Simulation summary

Formula & Space group & System & Theory & Remark & Result \\
\hline
Nb5B6 & Cmmm & top surface (110), transport along [001], monocrystalline, completely diffuse boundary scattering, cell chosen with a < b & r2SCAN + a Boltzmann size-effect model & not checked against measurements; its bulk resistivity comes from a calculation that missed its lab check & electrical resistivity as a 5 nm thin film at 295 K 30.6 μΩ cm; electrical resistivity as a 10 nm thin film at 295 K 22.3 μΩ cm; electrical resistivity as a 20 nm thin film at 295 K 17.8 μΩ cm \\
AlNi2Lu2 & Immm & J ∥ [100] on (001), single crystal, Fuchs-Sondheimer-type diffuse surfaces with p = 0 & r2SCAN + a Boltzmann size-effect model & not checked against measurements; its bulk resistivity comes from a calculation that missed its lab check & electrical resistivity as a 5 nm thin film at 295 K 14.7 μΩ cm; electrical resistivity as a 10 nm thin film at 295 K 12.6 μΩ cm; electrical resistivity as a 20 nm thin film at 295 K 11.5 μΩ cm \\
Sn4AuNi2 & R-3m & J ∥ [11-20] on (0001), single crystal, Fuchs-Sondheimer-type diffuse surfaces with p = 0 & r2SCAN + a Boltzmann size-effect model & not checked against measurements; its bulk resistivity comes from a calculation that missed its lab check & electrical resistivity as a 5 nm thin film at 295 K 17.3 μΩ cm; electrical resistivity as a 10 nm thin film at 295 K 12.8 μΩ cm; electrical resistivity as a 20 nm thin film at 295 K 10.3 μΩ cm \\
CdPt2Ca2 & Immm & J ∥ [100] on (001), single crystal, Fuchs-Sondheimer-type diffuse surfaces with p = 0 & r2SCAN + a Boltzmann size-effect model & not checked against measurements; its bulk resistivity comes from a calculation that missed its lab check & electrical resistivity as a 5 nm thin film at 295 K 14.0 μΩ cm; electrical resistivity as a 10 nm thin film at 295 K 11.6 μΩ cm; electrical resistivity as a 20 nm thin film at 295 K 10.2 μΩ cm \\
monoclinic CoGe & - & Fuchs–Sondheimer p = 0, no grain-boundary scattering, averaged over orientations & r2SCAN + a Boltzmann size-effect model & not checked against measurements; its bulk resistivity comes from a calculation that missed its lab check & electrical resistivity as a 5 nm thin film at 295 K 53.8 μΩ cm; electrical resistivity as a 10 nm thin film at 295 K 42.4 μΩ cm; electrical resistivity as a 20 nm thin film at 295 K 36.3 μΩ cm; electrical resistivity as a 50 nm thin film at 295 K 32.8 μΩ cm \\
IrTa & Pmma & J ⟂ [01-1] within the (011) surface plane, single crystal, Fuchs-Sondheimer-type diffuse surfaces with p = 0 & PBEsol + a Boltzmann size-effect model & not checked against measurements; its bulk resistivity comes from a calculation that missed its lab check; the lattice has imaginary phonons at 295 K in one or more functionals & electrical resistivity as a 5 nm thin film at 295 K 55.3 μΩ cm; electrical resistivity as a 10 nm thin film at 295 K 50.0 μΩ cm; electrical resistivity as a 20 nm thin film at 295 K 47.4 μΩ cm \\
InAu2Lu2 & P4/mbm & J ⟂ [001] within the (110) surface plane, single crystal, Fuchs-Sondheimer-type diffuse surfaces with p = 0 & RPBE + a Boltzmann size-effect model & not checked against measurements; its bulk resistivity comes from a calculation that missed its lab check; the phonons aren't converged; the lattice has imaginary phonons at 295 K in one or more functionals & electrical resistivity as a 5 nm thin film at 295 K 80.0 μΩ cm; electrical resistivity as a 10 nm thin film at 295 K 68.8 μΩ cm; electrical resistivity as a 20 nm thin film at 295 K 62.0 μΩ cm \\